We ran MACE-MPA-0 (machine-learned potential) on Te substituting for S (site 2 of 2) in Y8C3NS4 (R-3m) (1 in 8) and found that its energy of substitution is 2.4 eV. We ran PBEsol on Ga substituting for Hg in Cu2HgSiSTe3 (Cm) (1 in 4) and found that its energy of substitution is 0.1 eV. When Ti substituting for Ca (next to 12 Al, 3 Ba and 1 Ca) in BaCa3Al8 (P3m1) (1 in 9) is calculated with HSE06 (remark: doubtful: it includes the strain energy of another functional's geometry), the energy of substitution is 1.2 eV. We ran AM05 on In substituting for Mg (6-fold site) in Mg2Mo3O8 (P63mc) (1 in 4) (remark: doubtful: it includes the strain energy of another functional's geometry) and found that its energy of substitution is 3.0 eV. We ran r²SCAN on Zn substituting for Al (site 1 of 5) in Sr$_2$AuAl$_7$ (P4mm) (1 out of 28) and found that its energy of substitution is 0.0 eV. We ran PBEsol on Fe substituting for Pd in CoPdNi$_2$ (P$\bar{6}$m2) (1 out of 9) and found that its energy of substitution is -0.5 eV. When W substituting for Cr in A15 Cr$_3$Ge (1 out of 24) is calculated with HSE06, the energy of substitution is -0.5 eV. We ran r2SCAN+rVV10 on W substituting for Sr (12-fold site) in Ruddlesden–Popper Sr$_3$Ti$_2$O$_7$ (I4/mmm) (1 out of 12) (remark: doubtful: it includes the strain energy of another functional's geometry) and found that its energy of substitution is 9.0 eV. We ran HSE06 on Co substituting for Ni in RuPtNi$_2$Si$_8$ (P$\bar{1}$) (1 out of 6) (remark: doubtful: it includes the strain energy of another functional's geometry) and found that its energy of substitution is 0.0 eV. When Ga substituting for Al (12-fold site) in Co$_5$Al$_6$ (C2/m) (1 out of 18) is calculated with SevenNet-0 (machine-learned potential), the energy of substitution is 0.4 eV. We ran r²SCAN on Ge substituting for Sn in TlSn$_2$Br$_5$ (Fmmm) (1 out of 8) and found that its energy of substitution is 0.8 eV. When Re substituting for Mg in AlB2-type MgB$_2$ (1 out of 24) is calculated with r2SCAN+SOC (remark: doubtful: it includes the strain energy of another functional's geometry), the energy of substitution is -0.5 eV. We ran PET-OMat-S (machine-learned potential) on Hf substituting for La in LaRu2AlO6 (Pmn21) (1 in 4) and found that its energy of substitution is -0.4 eV. We ran PBEsol on Sr substituting for Ba in BaTeS$_3$ (Pnma) (1 out of 8) and found that its energy of substitution is 0.4 eV. We ran r²SCAN on Rh substituting for In in thortveitite-type In$_2$Si$_2$O$_7$ (1 out of 8) and found that its energy of substitution is 3.5 eV. We ran HSE06 on P substituting for S (next to 2 Hg and 2 Zn) in HgZn$_5$S$_3$Se$_3$ (Pm) (1 out of 6) (remark: doubtful: it includes the strain energy of another functional's geometry) and found that its energy of substitution is 2.2 eV. When Pb substituting for Sn in Hf$_2$SnS$_3$Se$_3$ (P3m1) (1 out of 4) is calculated with rMS-RPBEl (remark: doubtful: it includes the strain energy of another functional's geometry), the energy of substitution is 1.4 eV. When Rh substituting for Cu in CaCuO2 (P4/mmm) (1 in 8) is calculated with SOGGA (remark: doubtful: it includes the strain energy of another functional's geometry), the energy of substitution is 0.9 eV. When Ge substituting for In (6-fold site) in Ba$_2$In$_2$O$_5$ (Ima2) (1 out of 8) is calculated with HSE06 (remark: doubtful: it includes the strain energy of another functional's geometry), the energy of substitution is 1.1 eV. We ran MACE-MPA-0 (machine-learned potential) on Se substituting for O in cubic SrTiO$_3$ (1 out of 24) (remark: doubtful: the cell's symmetry or starting geometry may have kept it from a lower structure) and found that its energy of substitution is 6.0 eV. We ran r²SCAN on As substituting for Ge in InGeO$_3$ (P$\bar{3}$1m) (1 out of 6) and found that its energy of substitution is 2.3 eV. When Bi substituting for Si in Sr$_3$Pd$_7$Si$_2$ (C2/m) (1 out of 6) is calculated with PET-OMat-S (machine-learned potential), the energy of substitution is 2.1 eV. We ran PET-OMat-S+D3(BJ) (machine-learned potential) on Se substituting for S (site 1 of 4) in SnPtS$_4$ (P$\bar{3}$m1) (1 out of 24) and found that its energy of substitution is 0.3 eV. When Al substituting for Ta in wolframite-type ScTaO4 (P2/c) (1 in 4) is calculated with r²SCAN, the energy of substitution is 5.6 eV. We ran PET-OMat-S (machine-learned potential) on In substituting for Al (site 2 of 2) in Ga$_2$AlAs$_3$ (R3) (1 out of 4) and found that its energy of substitution is 0.6 eV. When Tl substituting for Ga (5-fold site) in Ba$_2$CuGa$_3$Al$_4$ (C222) (1 out of 9) is calculated with r²SCAN, the energy of substitution is 0.6 eV. We ran mBEEF on Ga substituting for In (site 7 of 7) in In$_7$NP$_3$As$_3$ (Imm2) (1 out of 14) (remark: doubtful: it includes the strain energy of another functional's geometry) and found that its energy of substitution is -0.2 eV. When Ge substituting for Si (site 2 of 3) in SiC (C2) (1 in 15) is calculated with LDA (remark: doubtful: it includes the strain energy of another functional's geometry), the energy of substitution is 0.9 eV. We ran r²SCAN on Te substituting for Hg in wurtzite-stannite Cu$_2$HgSiS$_4$ (1 out of 4) and found that its energy of substitution is 2.2 eV. When Gd substituting for Ti in rock-salt TiC (1 out of 16) is calculated with r²SCAN, the energy of substitution is 4.0 eV. We ran r²SCAN on Se substituting for I in ZrVI$_6$ (P$\bar{3}$1m) (1 out of 18) (remark: not the ground state; doubtful: it includes the strain energy of another functional's geometry) and found that its energy of substitution is 0.8 eV. When Ga substituting for Cu in anti-ReO3 Cu$_3$N (1 out of 24) is calculated with SCAN+rVV10 (remark: doubtful: it includes the strain energy of another functional's geometry), the energy of substitution is 0.4 eV.